Compound  Space group  Method  Result
Al4TeSeS2  P3m1, No. 156  optB88-vdW  formation energy -0.88 eV/atom
Ba3Ca3InBiO2  P-4m2, No. 115  r²SCAN  density 5.254 g/cm³; mean distance to the nearest neighbour 2.741 Å; lattice constant a 5.214 Å; lattice constant c 10.32 Å; mean distance from the In site to its 12 nearest neighbours 3.674 Å
Ca3RhCrO6  R-3c, No. 167  PBE+U  formation energy -2.60 eV/atom
ordered Ta0.5Nb0.5C  R-3m, No. 166  GGA-PBE  lowest optical phonon at the zone centre (negative if imaginary) 95.66 cm⁻¹